tetragonal BeCd2HgS4 in I-42m was studied in r2SCAN meta-GGA, where its E_form equals -0.73 eV/atom.